{"formula": "TiSi2", "sg": "Cmcm", "case": "Li migration by the vacancy mechanism, on Si's site, paired with a vacancy of Si, axes a < c < b", "xc": "r²SCAN", "Bader charge of Li (at the transition state) [e]": 0.83, "magnetic moment of Li (at the transition state) [μB]": 0, "relaxation volume (at the transition state) [Å³]": -3.8, "shortest Li-Si distance (at the transition state) [Å]": 2.46, "shortest Li-Ti distance (at the transition state) [Å]": 2.70}
{"formula": "interstitial Li in amorphous Ni60Nb40", "case": "largest interstitial voids as initial sites, relaxed, arithmetic mean over sites", "xc": "r²SCAN", "remark": "a learned potential made the glass", "Bader charge of Li (at the easiest hop's saddle) [e]": 0.80, "Bader volume of Li (at the easiest hop's saddle) [Å³]": 2.7, "magnetic moment of Li (at the easiest hop's saddle) [μB]": 0, "distance from Li to its nearest atom (at the easiest hop's saddle) [Å]": 2.19}
{"formula": "RhAl", "sg": "Pm-3m", "case": "Li migration by the vacancy mechanism, on Rh's site, paired with a vacancy of Rh", "xc": "r²SCAN", "Bader charge of Li (at the transition state) [e]": 0.82, "magnetic moment of Li (at the transition state) [μB]": 0, "relaxation volume (at the transition state) [Å³]": 2.2, "shortest Li-Al distance (at the transition state) [Å]": 2.44, "shortest Li-Rh distance (at the transition state) [Å]": 2.88}
{"formula": "dimolybdenum carbide", "sg": "Pbcn", "case": "diffusion of interstitial Li, axes a < c < b", "xc": "r²SCAN", "Bader charge of Li (at the transition state) [e]": 0.77, "magnetic moment of Li (at the transition state) [μB]": 0, "relaxation volume (at the transition state) [Å³]": 8.8, "shortest Li-C distance (at the transition state) [Å]": 1.95, "shortest Li-Mo distance (at the transition state) [Å]": 2.12}
{"formula": "IrAl", "sg": "Pm-3m", "case": "substitutional Li on the Al site (LiAl)", "xc": "r²SCAN", "Bader charge of Li [e]": 0.85, "magnetic moment of Li [μB]": 0, "relaxation volume [Å³]": -3.6, "shortest Li-Ir distance [Å]": 2.61, "shortest Li-Al distance [Å]": 2.95}
{"formula": "Li at an Ta site in a-Ta75Si25", "case": "unweighted average over sites", "xc": "r²SCAN", "remark": "a learned potential made the glass", "Bader charge of Li [e]": 0.81, "Bader volume of Li [Å³]": 2.9, "magnetic moment of Li [μB]": 0, "distance from Li to its nearest atom [Å]": 2.38}